DFT results

| Formula | Space group | Theory | Result |
|---|---|---|---|
| CoNi2Cu | P4/mmm | DFT (r2SCAN) | resistivity times mean free path along worst axis 7.90 ×10⁻¹⁶ Ω m²; spin polarisation of current 49 % |
| ruthenium monosilicide | Pnma | DFT (r2SCAN) | resistivity times mean free path along worst axis 15.1 ×10⁻¹⁶ Ω m² |
| Y4CoIr | C2/c | DFT (r2SCAN) | resistivity times mean free path along worst axis 58.6 ×10⁻¹⁶ Ω m²; spin polarisation of current -38 % |
| FeCo2CuN | P4/mmm | DFT (r2SCAN) | resistivity times mean free path along worst axis 17.4 ×10⁻¹⁶ Ω m²; spin polarisation of current 16 % |
| BiSb9 | Cm | r2SCAN+rVV10 | resistivity times mean free path along worst axis 129 ×10⁻¹⁶ Ω m² |
| Ni3Sn2As2 | R-3m | DFT (r2SCAN) | resistivity times mean free path along worst axis 13.6 ×10⁻¹⁶ Ω m² |
| Mg2Pd5Cu | Pbam | DFT (r2SCAN) | resistivity times mean free path along worst axis 16.0 ×10⁻¹⁶ Ω m² |
| YAg2Al2 | I4/mmm | DFT (r2SCAN) | resistivity times mean free path along worst axis 13.8 ×10⁻¹⁶ Ω m² |
| GdCoOsSi2 | I-4m2 | DFT (r2SCAN) | resistivity times mean free path along worst axis 21.9 ×10⁻¹⁶ Ω m² |
| YMgInAl | Pmmm | DFT (r2SCAN) | resistivity times mean free path along worst axis 18.0 ×10⁻¹⁶ Ω m² |
| Cr2FeIr8 | C2/m | DFT (r2SCAN) | resistivity times mean free path along worst axis 19.2 ×10⁻¹⁶ Ω m² |
| Y5Rh2 | C2/c | DFT (r2SCAN) | resistivity times mean free path along worst axis 29.7 ×10⁻¹⁶ Ω m²; spin polarisation of current 0.0 % |
| ScAuAl | P-62c | DFT (r2SCAN) | resistivity times mean free path along worst axis 44.0 ×10⁻¹⁶ Ω m² |
| Ca3AgSn12 | P4/mmm | DFT (r2SCAN) | resistivity times mean free path along worst axis 19.7 ×10⁻¹⁶ Ω m² |
| Sr5In5Sn | P-6m2 | DFT (r2SCAN) | resistivity times mean free path along worst axis 50.4 ×10⁻¹⁶ Ω m² |
| SrNi2Si3 | Cmcm | DFT (r2SCAN) | resistivity times mean free path along worst axis 58.4 ×10⁻¹⁶ Ω m² |